DFT-r2SCAN run on ferroelectric lithium metaniobate (#161), Ti interstitial (Ti_i) (remark: this charge state isn't settled) finished: distance from the Ti atom to its nearest neighbour, O (charge +3) = 1.93 Å, distance from the Ti atom to its nearest neighbour, O (charge +2) = 1.99 Å